[r2SCAN] Rb2USi4O12 in P-1: stiffness coefficient c44 = 21.3 GPa, stiffness coefficient c55 = 32.3 GPa, stiffness coefficient c66 = 22.7 GPa, stiffness coefficient c14 = 0.1 GPa, stiffness coefficient c15 = -6.6 GPa, stiffness coefficient c16 = -9.1 GPa
[r2SCAN+rVV10] CaYRh in I4mm: stiffness coefficient c11 = 96.2 GPa, stiffness coefficient c12 = 33.5 GPa, stiffness coefficient c13 = 28.2 GPa, stiffness coefficient c33 = 69.2 GPa, stiffness coefficient c44 = 18.7 GPa, stiffness coefficient c66 = 14.5 GPa
[r2SCAN] Y2CoRhAl4 in Amm2: stiffness coefficient c11 = 157 GPa, stiffness coefficient c12 = 90.4 GPa, stiffness coefficient c13 = 62.9 GPa, stiffness coefficient c22 = 180 GPa, stiffness coefficient c23 = 66.4 GPa, stiffness coefficient c33 = 113 GPa
[r2SCAN+U] Ni2Ge3O8 in C2/m: stiffness coefficient c44 = 113 GPa, stiffness coefficient c55 = 58.7 GPa, stiffness coefficient c66 = 54.2 GPa, stiffness coefficient c15 = 40.2 GPa, stiffness coefficient c25 = 2.3 GPa, stiffness coefficient c35 = -14.3 GPa
[r2SCAN] Cd3Al2Si3O12 in Ia-3d: stiffness coefficient c11 = 314 GPa, stiffness coefficient c12 = 114 GPa, stiffness coefficient c44 = 88.3 GPa
[r2SCAN] KAgO in I4/mmm: stiffness coefficient c11 = 59.2 GPa, stiffness coefficient c12 = 29.8 GPa, stiffness coefficient c13 = 16.1 GPa, stiffness coefficient c33 = 60.0 GPa, stiffness coefficient c44 = 8.6 GPa, stiffness coefficient c66 = 20.2 GPa
[r2SCAN] ZrZnGa in P6_3/mmc: stiffness coefficient c11 = 240 GPa, stiffness coefficient c12 = 58.3 GPa, stiffness coefficient c13 = 82.9 GPa, stiffness coefficient c33 = 170 GPa, stiffness coefficient c44 = 103 GPa
[r2SCAN] Y2NiGaGe5 in Amm2: stiffness coefficient c44 = 56.9 GPa, stiffness coefficient c55 = 54.9 GPa, stiffness coefficient c66 = 64.1 GPa
[r2SCAN] Ti2Pt9Cu in P4/mmm: stiffness coefficient c11 = 354 GPa, stiffness coefficient c12 = 198 GPa, stiffness coefficient c13 = 202 GPa, stiffness coefficient c33 = 346 GPa, stiffness coefficient c44 = 118 GPa, stiffness coefficient c66 = 115 GPa
[r2SCAN] Cs2IrF6 in P-3m1: stiffness coefficient c11 = 46.0 GPa, stiffness coefficient c12 = 22.0 GPa, stiffness coefficient c13 = 16.6 GPa, stiffness coefficient c33 = 31.7 GPa, stiffness coefficient c44 = 11.9 GPa, stiffness coefficient c14 = -2.4 GPa
[r2SCAN] BaMg3 in Cmcm: stiffness coefficient c11 = 43.1 GPa, stiffness coefficient c12 = 14.4 GPa, stiffness coefficient c13 = 21.1 GPa, stiffness coefficient c22 = 34.4 GPa, stiffness coefficient c23 = 11.8 GPa, stiffness coefficient c33 = 38.1 GPa
[r2SCAN] CaLaCuSi3 in Fmmm: stiffness coefficient c11 = 193 GPa, stiffness coefficient c12 = 35.4 GPa, stiffness coefficient c13 = 48.9 GPa, stiffness coefficient c22 = 127 GPa, stiffness coefficient c23 = 38.5 GPa, stiffness coefficient c33 = 203 GPa
[r2SCAN] RhCu6 in R-3m (remark: elastically unstable): stiffness coefficient c11 = 287 GPa, stiffness coefficient c12 = 136 GPa, stiffness coefficient c13 = 99.8 GPa, stiffness coefficient c33 = 324 GPa, stiffness coefficient c44 = 31.8 GPa, stiffness coefficient c14 = 53.6 GPa
[r2SCAN] Bi6MgNb3O18 in P1: stiffness coefficient c24 = -4.4 GPa, stiffness coefficient c25 = -0.3 GPa, stiffness coefficient c26 = 7.6 GPa, stiffness coefficient c34 = -4.0 GPa, stiffness coefficient c35 = 4.9 GPa, stiffness coefficient c36 = 2.0 GPa
[r2SCAN] InSnF7 in P21/c: stiffness coefficient c11 = 96.1 GPa, stiffness coefficient c12 = 23.4 GPa, stiffness coefficient c13 = 50.4 GPa, stiffness coefficient c22 = 87.1 GPa, stiffness coefficient c23 = 52.1 GPa, stiffness coefficient c33 = 130 GPa
[r2SCAN] Zn2SiAs3 in Imm2: stiffness coefficient c11 = 98.0 GPa, stiffness coefficient c12 = 37.3 GPa, stiffness coefficient c13 = 56.4 GPa, stiffness coefficient c22 = 138 GPa, stiffness coefficient c23 = 53.0 GPa, stiffness coefficient c33 = 120 GPa